Calculated properties

| Compound | Method | Remark | n-type Schottky barrier height [eV] | p-type Schottky barrier height [eV] |
|---|---|---|---|---|
| monoclinic PbTi$_{3}$O$_{7}$(001) covered by tetragonal TiAl(101) | r2SCAN+rVV10 with HSE06 band edges | this method failed a lab check: a barrier's change between two metals on one substrate | 0.553 | 2.73 |